Relaxed structures from a DFT study of Ir on Co's site at the basal ⟨a⟩ edge dislocation in Co (P63/mmc)

They can include metastable forms and reference structures, such as a clean host or a free molecule. Learned potentials proposed many of the starting structures, and made any amorphous part.

The defect in the dipole's cell (Co743Ir, net moment 1233.8 μB), relaxed in RPBE with the first 502 atoms held:
744
Lattice="39.1538 0 0 0.0682 24.4975 2.1788 0 0 8.7151" pbc="T T T"
Co 9.427 5.296 0.511
Co 12.111 5.293 0.528
Co 4.012 5.225 0.642
Co 6.728 5.303 0.561
Co 14.832 5.261 0.603
Co 38.115 0.956 0.746
Co 1.569 1.085 0.725
Co 4.181 1.202 0.7
Co 14.694 1.227 0.691
Co 6.795 1.272 0.68
Co 9.428 1.291 0.673
Co 12.07 1.279 0.676
Co 25.227 4.828 0.71
Co 27.77 4.785 0.712
Co 30.311 4.782 0.713
Co 32.853 4.818 0.712
Co 22.678 4.904 0.705
Co 35.397 4.888 0.71
Co 20.113 5.01 0.694
Co 37.952 4.985 0.704
Co 1.378 5.101 0.686
Co 17.511 5.135 0.667
Co 35.516 0.841 0.763
Co 5.88 9.446 0.857
Co 10.704 9.447 0.927
Co 8.297 9.457 0.914
Co 13.114 9.45 0.887
Co 8.098 3.301 1.234
Co 10.758 3.294 1.22
Co 2.815 3.167 1.345
Co 16.056 3.208 1.316
Co 5.452 3.277 1.287
Co 13.414 3.287 1.257
Co 31.605 2.765 1.446
Co 34.178 2.823 1.438
Co 36.756 2.914 1.421
Co 0.197 3.033 1.391
Co 18.688 3.068 1.37
Co 26.546 6.84 1.409
Co 29.05 6.818 1.407
Co 31.555 6.834 1.409
Co 24.046 6.899 1.417
Co 34.058 6.886 1.416
Co 21.556 6.989 1.432
Co 36.555 6.968 1.428
Co 39.034 7.077 1.449
Co 31.516 10.929 1.363
Co 33.972 10.98 1.388
Co 36.426 11.074 1.426
Co 36.335 15.195 1.408
Co 19.091 7.109 1.463
Co 2.326 7.209 1.496
Co 16.668 7.256 1.538
Co 38.873 11.199 1.466
Co 2.159 11.333 1.507
Co 16.831 11.371 1.524
Co 38.774 15.333 1.453
Co 2.073 15.455 1.482
Co 4.541 15.55 1.504
Co 7.018 15.61 1.521
Co 9.498 15.634 1.53
Co 11.977 15.621 1.527
Co 14.454 15.571 1.511
Co 4.726 7.351 1.606
Co 4.603 11.448 1.552
Co 7.053 11.51 1.598
Co 9.497 11.519 1.625
Co 11.937 11.513 1.614
Co 14.385 11.471 1.573
Co 7.105 7.394 1.748
Co 14.284 7.38 1.679
Co 9.499 7.357 1.81
Co 11.901 7.366 1.789
Co 8.084 5.301 2.708
Co 10.768 5.293 2.689
Co 13.466 5.29 2.739
Co 2.685 5.163 2.847
Co 16.184 5.202 2.819
Co 5.364 5.279 2.782
Co 24.104 8.946 2.848
Co 26.58 8.887 2.831
Co 29.059 8.865 2.824
Co 31.539 8.88 2.83
Co 34.017 8.931 2.846
Co 33.962 13.03 2.791
Co 36.408 13.135 2.837
Co 36.248 17.255 2.838
Co 36.815 0.895 2.934
Co 0.264 1.021 2.915
Co 2.875 1.147 2.892
Co 5.487 1.244 2.867
Co 16.001 1.18 2.883
Co 8.109 1.286 2.854
Co 10.75 1.288 2.852
Co 13.384 1.26 2.861
Co 26.499 4.802 2.89
Co 29.041 4.779 2.891
Co 31.582 4.795 2.891
Co 34.124 4.849 2.89
Co 23.953 4.862 2.887
Co 36.673 4.933 2.886
Co 0.084 5.042 2.875
Co 21.398 4.954 2.88
Co 18.818 5.07 2.862
Co 21.639 9.041 2.872
Co 36.488 9.019 2.867
Co 38.945 9.135 2.894
Co 19.189 9.169 2.905
Co 2.234 9.27 2.934
Co 38.848 13.268 2.879
Co 2.138 13.397 2.919
Co 38.682 17.392 2.898
Co 2 17.507 2.923
Co 4.494 17.596 2.936
Co 14.507 17.618 2.94
Co 6.996 17.656 2.944
Co 9.501 17.681 2.947
Co 12.005 17.668 2.946
Co 1.774 21.559 2.94
Co 4.356 21.657 2.92
Co 6.929 21.723 2.91
Co 12.077 21.736 2.91
Co 14.652 21.68 2.919
Co 9.502 21.751 2.907
Co 34.22 0.796 2.95
Co 16.754 9.315 2.956
Co 4.665 9.403 2.997
Co 14.325 9.43 3.032
Co 4.591 13.5 2.958
Co 14.402 13.522 2.971
Co 7.047 13.562 2.987
Co 9.499 13.581 2.998
Co 11.949 13.57 2.994
Co 35.703 21.3 3.024
Co 38.328 21.434 2.974
Co 9.501 9.449 3.107
Co 7.091 9.462 3.068
Co 11.908 9.45 3.091
Co 6.774 3.299 3.437
Co 9.428 3.297 3.399
Co 12.088 3.293 3.412
Co 1.503 3.099 3.549
Co 17.375 3.14 3.523
Co 4.133 3.23 3.496
Co 14.736 3.26 3.465
Co 32.892 2.789 3.622
Co 35.466 2.864 3.609
Co 38.051 2.971 3.586
Co 27.798 6.824 3.586
Co 30.302 6.821 3.586
Co 22.799 6.94 3.602
Co 25.295 6.865 3.591
Co 32.807 6.855 3.591
Co 35.308 6.923 3.6
Co 20.319 7.046 3.622
Co 37.798 7.02 3.615
Co 1.109 7.141 3.646
Co 32.744 10.949 3.552
Co 35.2 11.022 3.585
Co 37.65 11.134 3.625
Co 35.12 15.127 3.555
Co 37.553 15.265 3.612
Co 0.845 15.397 3.647
Co 3.142 19.59 3.646
Co 5.689 19.667 3.643
Co 8.231 19.712 3.642
Co 10.772 19.718 3.642
Co 13.314 19.685 3.644
Co 36.955 23.383 3.635
Co 0.411 23.512 3.613
Co 3.012 23.633 3.595
Co 5.606 23.722 3.579
Co 13.402 23.739 3.573
Co 15.998 23.662 3.589
Co 8.2 23.768 3.565
Co 10.802 23.773 3.561
Co 17.873 7.18 3.671
Co 3.531 7.281 3.721
Co 0.939 11.266 3.665
Co 18.051 11.304 3.68
Co 3.38 11.396 3.708
Co 15.61 11.429 3.727
Co 3.305 15.506 3.672
Co 5.779 15.585 3.692
Co 8.258 15.627 3.706
Co 10.738 15.632 3.709
Co 13.216 15.601 3.699
Co 37.147 19.369 3.677
Co 0.583 19.487 3.654
Co 34.343 23.275 3.661
Co 15.473 7.331 3.782
Co 5.828 11.487 3.755
Co 8.277 11.519 3.794
Co 10.717 11.517 3.803
Co 13.16 11.499 3.775
Co 5.916 7.396 3.861
Co 13.095 7.382 3.925
Co 8.299 7.373 3.97
Co 10.701 7.354 3.988
Co 6.728 5.302 4.919
Co 9.427 5.296 4.868
Co 12.111 5.294 4.886
Co 14.694 1.227 5.049
Co 6.795 1.272 5.037
Co 9.428 1.291 5.031
Co 12.07 1.279 5.034
Co 1.378 5.101 5.043
Co 17.511 5.135 5.024
Co 4.011 5.226 4.999
Co 14.831 5.261 4.96
Co 25.342 8.911 5.017
Co 27.82 8.871 5.004
Co 30.299 8.868 5.004
Co 32.779 8.901 5.016
Co 22.87 8.989 5.038
Co 35.254 8.971 5.035
Co 35.186 13.076 4.993
Co 37.628 13.2 5.037
Co 35.048 17.182 4.961
Co 35.516 0.841 5.121
Co 38.115 0.956 5.104
Co 1.569 1.085 5.083
Co 4.181 1.202 5.058
Co 25.227 4.828 5.067
Co 27.77 4.785 5.07
Co 30.311 4.782 5.07
Co 32.853 4.818 5.07
Co 22.678 4.904 5.063
Co 35.397 4.888 5.068
Co 20.113 5.01 5.052
Co 37.952 4.985 5.061
Co 20.412 9.102 5.065
Co 37.719 9.074 5.058
Co 1.014 9.201 5.09
Co 17.97 9.241 5.106
Co 3.45 9.34 5.14
Co 0.915 13.334 5.078
Co 3.363 13.453 5.117
Co 15.628 13.481 5.131
Co 37.459 17.326 5.054
Co 0.76 17.452 5.092
Co 3.245 17.555 5.109
Co 5.744 17.63 5.119
Co 13.257 17.647 5.123
Co 8.248 17.673 5.125
Co 10.753 17.679 5.126
Co 0.477 21.499 5.134
Co 3.067 21.612 5.108
Co 5.642 21.695 5.093
Co 8.215 21.742 5.087
Co 10.789 21.749 5.087
Co 13.364 21.713 5.092
Co 5.88 9.446 5.214
Co 15.539 9.382 5.171
Co 13.114 9.45 5.245
Co 5.819 13.536 5.153
Co 8.274 13.576 5.174
Co 10.724 13.579 5.176
Co 13.175 13.552 5.164
Co 37.018 21.367 5.176
Co 10.704 9.447 5.285
Co 8.297 9.457 5.272
Co 5.452 3.278 5.645
Co 8.099 3.301 5.591
Co 10.759 3.294 5.577
Co 13.414 3.287 5.615
Co 0.197 3.033 5.748
Co 18.688 3.068 5.727
Co 2.815 3.167 5.703
Co 16.056 3.208 5.674
Co 31.516 10.929 5.72
Co 33.972 10.98 5.746
Co 6.902 23.75 5.75
Co 9.5 23.775 5.739
Co 12.103 23.761 5.744
Co 31.605 2.765 5.803
Co 34.178 2.823 5.795
Co 36.756 2.914 5.778
Co 26.546 6.84 5.767
Co 29.05 6.818 5.765
Co 31.555 6.834 5.767
Co 24.046 6.899 5.774
Co 34.058 6.886 5.774
Co 21.556 6.989 5.789
Co 36.555 6.968 5.786
Co 19.091 7.109 5.82
Co 39.034 7.077 5.806
Co 36.426 11.074 5.784
Co 38.873 11.199 5.823
Co 36.335 15.195 5.766
Co 38.774 15.333 5.81
Co 2.073 15.455 5.839
Co 38.447 19.429 5.842
Co 1.865 19.542 5.828
Co 4.416 19.633 5.823
Co 6.96 19.694 5.821
Co 9.501 19.72 5.82
Co 12.043 19.706 5.822
Co 14.587 19.655 5.824
Co 35.649 23.324 5.827
Co 38.261 23.447 5.803
Co 1.712 23.575 5.783
Co 4.309 23.683 5.766
Co 14.7 23.706 5.76
Co 2.326 7.209 5.854
Co 16.668 7.256 5.895
Co 2.159 11.333 5.865
Co 4.603 11.448 5.91
Co 16.831 11.371 5.882
Co 14.385 11.471 5.93
Co 4.541 15.55 5.861
Co 7.018 15.61 5.879
Co 9.498 15.634 5.888
Co 11.977 15.621 5.884
Co 14.454 15.571 5.869
Co 35.831 19.305 5.878
Co 4.726 7.352 5.964
Co 14.284 7.38 6.036
Co 7.053 11.51 5.956
Co 9.497 11.519 5.982
Co 11.937 11.513 5.972
Co 7.105 7.393 6.106
Co 11.901 7.366 6.147
Co 9.498 7.357 6.167
Co 10.768 5.293 7.047
Co 5.364 5.28 7.14
Co 8.084 5.301 7.065
Co 13.467 5.29 7.097
Co 33.962 13.03 7.148
Co 2.875 1.147 7.249
Co 5.487 1.244 7.225
Co 16.001 1.18 7.24
Co 8.109 1.286 7.211
Co 10.75 1.288 7.21
Co 13.385 1.26 7.218
Co 26.499 4.802 7.247
Co 29.041 4.779 7.249
Co 31.582 4.795 7.249
Co 34.124 4.849 7.248
Co 23.953 4.862 7.244
Co 36.673 4.933 7.244
Co 0.084 5.042 7.233
Co 21.398 4.954 7.237
Co 18.818 5.07 7.22
Co 2.685 5.163 7.205
Co 16.184 5.202 7.176
Co 24.104 8.946 7.205
Co 26.58 8.887 7.188
Co 29.059 8.865 7.181
Co 31.539 8.88 7.188
Co 34.017 8.931 7.204
Co 21.639 9.041 7.229
Co 36.488 9.019 7.225
Co 36.408 13.135 7.194
Co 38.848 13.268 7.237
Co 36.248 17.255 7.195
Co 34.22 0.796 7.308
Co 36.815 0.895 7.292
Co 0.264 1.021 7.273
Co 38.945 9.135 7.252
Co 19.189 9.169 7.262
Co 2.234 9.27 7.291
Co 16.754 9.314 7.314
Co 2.138 13.397 7.276
Co 4.591 13.5 7.315
Co 14.402 13.522 7.328
Co 7.047 13.562 7.345
Co 38.682 17.392 7.256
Co 2 17.507 7.28
Co 4.494 17.596 7.293
Co 14.507 17.618 7.297
Co 6.996 17.656 7.302
Co 9.501 17.681 7.305
Co 12.005 17.668 7.304
Co 38.328 21.434 7.332
Co 1.774 21.558 7.298
Co 4.356 21.658 7.278
Co 6.929 21.723 7.268
Co 12.077 21.736 7.267
Co 14.652 21.68 7.276
Co 9.502 21.751 7.265
Co 4.665 9.403 7.354
Co 14.325 9.43 7.389
Co 7.091 9.461 7.426
Co 11.908 9.45 7.449
Co 9.499 13.581 7.356
Co 11.949 13.57 7.351
Co 35.703 21.3 7.382
Co 9.501 9.449 7.464
Co 6.773 3.299 7.794
Co 9.428 3.296 7.756
Co 12.088 3.293 7.769
Co 14.736 3.26 7.823
Co 38.051 2.971 7.944
Co 1.503 3.099 7.906
Co 17.375 3.14 7.881
Co 4.133 3.23 7.853
Co 27.798 6.824 7.944
Co 30.302 6.821 7.944
Co 25.295 6.865 7.948
Co 32.807 6.855 7.948
Co 32.744 10.949 7.909
Co 35.2 11.022 7.943
Co 35.12 15.127 7.912
Co 5.605 23.722 7.937
Co 13.402 23.739 7.93
Co 15.998 23.662 7.947
Co 8.2 23.768 7.922
Co 10.802 23.773 7.919
Co 32.892 2.789 7.979
Co 35.466 2.864 7.967
Co 22.799 6.94 7.959
Co 35.308 6.923 7.958
Co 20.319 7.046 7.98
Co 37.798 7.02 7.973
Co 1.109 7.141 8.003
Co 17.873 7.18 8.028
Co 37.65 11.134 7.982
Co 0.939 11.266 8.022
Co 18.051 11.304 8.037
Co 37.553 15.265 7.969
Co 0.845 15.397 8.005
Co 3.305 15.506 8.03
Co 5.779 15.585 8.049
Co 37.147 19.368 8.035
Co 0.583 19.487 8.012
Co 3.142 19.59 8.003
Co 5.689 19.667 8
Co 8.231 19.712 7.999
Co 10.772 19.718 8
Co 13.314 19.685 8.001
Co 34.343 23.275 8.018
Co 36.955 23.383 7.993
Co 0.411 23.512 7.971
Co 3.012 23.633 7.953
Co 3.531 7.281 8.078
Co 15.473 7.33 8.139
Co 3.38 11.396 8.066
Co 15.61 11.429 8.085
Co 5.828 11.487 8.112
Co 13.16 11.5 8.132
Co 8.258 15.627 8.063
Co 10.738 15.632 8.067
Co 13.216 15.601 8.056
Co 5.916 7.397 8.218
Co 8.276 11.519 8.152
Co 10.717 11.517 8.16
Co 8.298 7.372 8.327
Co 10.701 7.354 8.346
Co 13.095 7.382 8.282
Co 35.186 13.076 9.35
Co 35.048 17.182 9.318
Co 25.342 8.911 9.374
Co 27.82 8.871 9.362
Co 30.299 8.868 9.361
Co 32.779 8.901 9.373
Co 22.87 8.989 9.395
Co 35.254 8.971 9.392
Co 20.412 9.102 9.423
Co 37.719 9.074 9.416
Co 1.014 9.201 9.448
Co 37.628 13.2 9.395
Co 0.915 13.334 9.435
Co 37.459 17.326 9.411
Co 0.76 17.452 9.449
Co 5.642 21.695 9.45
Co 8.215 21.742 9.444
Co 10.789 21.749 9.444
Co 13.364 21.713 9.449
Co 17.97 9.241 9.464
Co 3.45 9.34 9.498
Co 15.539 9.382 9.529
Co 3.363 13.453 9.475
Co 5.819 13.536 9.511
Co 15.628 13.481 9.489
Co 8.274 13.576 9.531
Co 10.724 13.579 9.534
Co 13.175 13.551 9.521
Co 3.245 17.555 9.466
Co 5.744 17.63 9.477
Co 13.257 17.647 9.48
Co 8.248 17.673 9.482
Co 10.753 17.679 9.484
Co 37.018 21.367 9.533
Co 0.477 21.499 9.492
Co 3.066 21.612 9.465
Co 1.712 23.575 10.14
Co 4.309 23.683 10.124
Co 6.902 23.75 10.108
Co 14.7 23.706 10.117
Co 9.5 23.776 10.097
Co 12.103 23.761 10.102
Co 35.831 19.305 10.236
Co 38.447 19.429 10.2
Co 1.865 19.542 10.185
Co 4.416 19.632 10.18
Co 6.96 19.694 10.178
Co 9.501 19.72 10.178
Co 12.043 19.706 10.179
Co 14.587 19.655 10.181
Co 35.649 23.324 10.184
Co 38.261 23.447 10.16
Co 19.921 0.99 0.74
Co 17.307 1.122 0.717
Co 27.725 0.734 0.791
Co 30.328 0.728 0.791
Co 25.125 0.777 0.777
Co 32.925 0.763 0.779
Co 22.527 0.867 0.76
Co 24.245 15.062 1.343
Co 29.032 2.749 1.447
Co 23.881 2.839 1.431
Co 26.456 2.774 1.443
Co 21.294 2.941 1.407
Co 26.616 10.933 1.365
Co 29.067 10.916 1.357
Co 24.161 10.992 1.393
Co 21.71 11.097 1.435
Co 21.822 15.229 1.415
Co 19.27 11.235 1.479
Co 19.381 15.366 1.46
Co 16.925 15.485 1.489
Co 29.08 17.145 2.543
Co 26.679 17.122 2.588
Co 31.479 17.117 2.582
Co 29.071 12.98 2.729
Co 31.512 12.983 2.747
Co 24.292 17.056 2.747
Co 33.858 17.12 2.71
Co 24.179 13.037 2.798
Co 26.63 12.979 2.752
Co 21.733 13.157 2.84
Co 23.828 0.817 2.947
Co 21.225 0.925 2.929
Co 18.615 1.057 2.908
Co 19.297 13.302 2.888
Co 16.854 13.429 2.932
Co 21.91 17.287 2.852
Co 19.475 17.423 2.903
Co 17.001 17.534 2.927
Co 17.23 21.589 2.935
Co 26.424 0.749 2.965
Co 29.027 0.726 2.972
Co 31.627 0.74 2.965
Co 22.449 21.33 3.024
Co 19.825 21.468 2.967
Co 25.102 21.244 3.105
Co 27.764 21.214 3.129
Co 30.417 21.202 3.127
Co 33.066 21.208 3.081
Co 27.874 15.049 3.434
Co 30.279 15.046 3.433
Co 27.843 10.92 3.538
Co 30.291 10.919 3.537
Co 25.464 15.037 3.491
Co 32.692 15.042 3.481
Co 25.169 2.802 3.617
Co 27.744 2.756 3.624
Co 30.319 2.753 3.626
Co 22.589 2.886 3.599
Co 19.994 3.002 3.569
Co 22.933 11.04 3.592
Co 25.388 10.957 3.555
Co 20.488 11.164 3.636
Co 23.022 15.129 3.57
Co 20.598 15.297 3.62
Co 15.859 19.615 3.647
Co 21.206 23.415 3.627
Co 18.597 23.548 3.606
Co 18.153 15.429 3.655
Co 15.69 15.532 3.679
Co 34.491 19.244 3.732
Co 20.995 19.4 3.674
Co 18.414 19.518 3.655
Co 26.453 23.232 3.674
Co 29.092 23.213 3.681
Co 31.728 23.22 3.677
Co 23.823 23.297 3.653
Co 23.637 19.248 3.757
Co 26.419 19.21 3.837
Co 29.087 19.205 3.844
Co 31.772 19.197 3.811
Co 27.88 17.137 4.73
Co 30.284 17.135 4.73
Co 25.494 17.109 4.825
Co 32.669 17.1 4.815
Co 27.852 12.978 4.913
Co 30.291 12.979 4.912
Co 32.737 12.999 4.946
Co 25.403 13.002 4.954
Co 22.956 13.09 5.002
Co 20.517 13.23 5.044
Co 23.107 17.193 4.982
Co 27.726 0.733 5.148
Co 30.328 0.727 5.149
Co 25.126 0.776 5.133
Co 32.924 0.763 5.137
Co 22.526 0.867 5.116
Co 19.92 0.99 5.097
Co 17.307 1.122 5.074
Co 18.077 13.368 5.089
Co 20.697 17.357 5.064
Co 18.241 17.482 5.097
Co 15.755 17.579 5.113
Co 18.523 21.532 5.128
Co 15.939 21.639 5.104
Co 34.385 21.243 5.231
Co 23.769 21.261 5.231
Co 21.131 21.401 5.169
Co 26.43 21.211 5.295
Co 29.089 21.204 5.313
Co 31.745 21.199 5.287
Co 26.67 15.034 5.631
Co 31.484 15.038 5.631
Co 29.076 15.05 5.606
Co 26.616 10.932 5.721
Co 29.066 10.917 5.714
Co 24.161 10.991 5.75
Co 24.246 15.087 5.703
Co 33.905 15.071 5.696
Co 29.032 2.749 5.804
Co 23.88 2.839 5.788
Co 26.456 2.774 5.8
Co 21.294 2.941 5.765
Co 21.71 11.098 5.793
Co 19.269 11.234 5.837
Co 21.814 15.219 5.778
Co 19.377 15.365 5.818
Co 16.923 15.484 5.847
Co 19.699 19.461 5.84
Co 17.134 19.57 5.828
Co 33.037 23.241 5.85
Co 25.135 23.254 5.841
Co 22.516 23.353 5.816
Co 19.901 23.482 5.795
Co 17.295 23.609 5.776
Co 25.023 19.222 5.944
Co 22.298 19.332 5.868
Co 27.769 23.217 5.857
Co 30.411 23.211 5.859
Co 27.755 19.201 6.014
Co 30.427 19.201 6.015
Co 33.132 19.204 5.953
Co 26.693 17.104 6.936
Co 29.086 17.146 6.901
Co 31.482 17.115 6.939
Co 26.635 12.977 7.105
Co 29.073 12.979 7.086
Co 31.513 12.982 7.104
Co 24.313 17.147 7.079
Co 33.859 17.12 7.067
Co 24.175 13.037 7.153
Co 21.736 13.161 7.202
Co 19.298 13.302 7.246
Co 21.917 17.285 7.211
Co 26.425 0.75 7.32
Co 29.028 0.727 7.329
Co 31.627 0.74 7.323
Co 23.826 0.816 7.303
Co 21.224 0.928 7.286
Co 18.615 1.057 7.266
Co 16.854 13.429 7.289
Co 19.477 17.423 7.263
Co 17.001 17.534 7.285
Co 19.822 21.47 7.324
Co 17.229 21.589 7.293
Co 25.099 21.227 7.434
Co 33.066 21.208 7.439
Co 22.44 21.34 7.369
Co 27.758 21.203 7.484
Co 30.419 21.202 7.483
Co 25.46 15.019 7.829
Co 27.873 15.043 7.794
Co 30.279 15.046 7.791
Co 32.692 15.042 7.839
Co 19.994 3.003 7.927
Co 27.842 10.919 7.895
Co 30.291 10.919 7.894
Co 22.934 11.039 7.949
Co 25.389 10.956 7.911
Co 23.036 15.157 7.923
Co 25.169 2.801 7.975
Co 27.744 2.756 7.982
Co 30.319 2.753 7.983
Co 22.589 2.886 7.957
Co 20.489 11.165 7.994
Co 20.601 15.296 7.978
Co 18.154 15.428 8.012
Co 15.691 15.532 8.037
Co 23.611 19.287 8.041
Co 20.993 19.402 8.031
Co 18.413 19.518 8.012
Co 15.859 19.615 8.004
Co 26.45 23.23 8.028
Co 29.089 23.21 8.038
Co 31.727 23.22 8.035
Co 23.825 23.3 8.006
Co 21.206 23.419 7.985
Co 18.596 23.548 7.964
Co 26.412 19.188 8.134
Co 34.492 19.244 8.089
Co 29.089 19.206 8.204
Co 31.772 19.196 8.169
Co 27.892 17.14 9.09
Co 30.289 17.135 9.089
Co 25.522 17.009 9.16
Co 32.671 17.099 9.173
Co 25.407 12.999 9.307
Co 27.854 12.974 9.269
Co 30.293 12.978 9.27
Co 32.737 12.998 9.303
Co 23.135 17.228 9.336
Co 22.953 13.091 9.354
Co 20.517 13.233 9.403
Co 18.077 13.369 9.447
Co 20.708 17.358 9.419
Co 18.244 17.482 9.454
Co 15.756 17.579 9.471
Co 21.13 21.406 9.524
Co 18.524 21.532 9.486
Co 15.939 21.639 9.461
Co 26.443 21.23 9.633
Co 31.744 21.198 9.644
Co 34.385 21.243 9.589
Co 23.752 21.298 9.572
Co 29.09 21.208 9.668
Co 26.676 15.027 9.999
Co 29.079 15.049 9.963
Co 31.486 15.038 9.989
Co 33.906 15.071 10.054
Co 17.295 23.609 10.134
Co 22.296 19.344 10.227
Co 19.699 19.462 10.198
Co 17.134 19.57 10.186
Co 27.771 23.22 10.215
Co 30.412 23.212 10.217
Co 33.038 23.241 10.207
Co 25.137 23.258 10.202
Co 22.512 23.358 10.178
Co 19.899 23.484 10.153
Ir 24.999 19.192 10.29
Co 33.131 19.204 10.31
Co 27.752 19.21 10.371
Co 30.423 19.202 10.373
